Formula & Symmetry & Case & Functional & Remark & Surface formation energy [J/m²] \\
\hline
In$_{2}$Ag$_{2}$TeS$_{3}$ & C2 & (001) surface & r2SCAN & - & 0.3 \\
Ti$_{4}$GeSi$_{3}$ & P2$_{1}$/m & (011) surface & PBEsol & - & 2.1 \\
InZn$_{5}$Ba$_{5}$ & P$\bar{6}$m2 & (11$\bar{2}$0) surface & r2SCAN & - & 0.6 \\
Heusler Ni2NbGa & Fm-3m & (211) surface, no spin & PBEsol & - & 2.2 \\
Lu2Se & P63/mmc & (10-10) surface & r2SCAN & - & 0.8 \\
Ag$_{5}$Pd$_{3}$ & R$\bar{3}$m & (0001) surface & r2SCAN & - & 1.1 \\
Ta2NbRu & Fm-3m & (110) surface & r2SCAN & - & 2.7 \\
Pt$_{3}$Li & Pm$\bar{3}$m & (111) surface & r2SCAN & - & 1.6 \\
Pt$_{4}$SeS$_{3}$ & P$\bar{4}$m2 & (103) surface & r2SCAN+rVV10 & may be polar & 1.2 \\
Sn$_{3}$Ba$_{2}$S$_{8}$ & Pc & (10$\bar{2}$) surface & r2SCAN & perhaps lowered by a distortion & 0.3 \\
Ga$_{7}$InSe$_{20}$ & Cm & (010) surface & r2SCAN+rVV10 & perhaps lowered by a distortion & 0.5 \\
Ag8BiMg16Ga7Te32 & I-42m & (101) surface & r2SCAN & - & 0.4 \\